Simulation summary

With LDA, we obtain for antipolar orthorhombic (Pbca) ZrO2 with Nd on 6.25% of the cation sites and compensating vacancies on 1.56% of the O sites (clamped to the polar phase's (001) plane at 0% biaxial strain, in its own lowest orientation, one quasi-random Zr30Nd2O63 cell) (remark: not checked against measurements) a shortest edge of the pseudocubic cell of 5.039 Å, a middle edge of the pseudocubic cell of 5.056 Å and a longest edge of the pseudocubic cell of 5.234 Å.
With PBEsol, we obtain for the band of the O-C stretch of CH3 bonded to O (the lower in wavenumber of 2 such; one mode per cell) at the reacting site after the step Hf-O-H* + Ti(OMe)4 → Hf-O-Ti(OMe)3* + MeOH (earlier: HfCl4 binds at O-H and loses Cl as HCl, then H2O replaces the grafted group's Cl with OH, releasing HCl (three times)) on alpha-cristobalite SiO2 (101) surface carrying 4.9 × 10¹⁴ single silanols/cm² (slab model with a cell area of 1.6 nm²) (remark: not checked against measurements; the product may have lower forms; rough, from few k-points) an infrared intensity (per cell, summed over both in-plane directions) of 220 km/mol.